[MACE-MPA-0 (machine-learned potential)] bismuth ruthenium iron oxide Bi2RuFeO6 (R3, rhombohedral), (0001) in-plane biaxial strain of -1.6%: volume = 12.8 Å³/atom
[vdW-DF-cx] PbSSeZn (R3m, rhombohedral): volume = 22.1 Å³/atom
[PBEsol] HfZrC2 (R-3m), -3.6% biaxial strain in the (0001) plane: volume = 11.8 Å³/atom
[r²SCAN] TiWRuAl2 (I4mm), +2% uniaxial strain along [100]: volume = 14.8 Å³/atom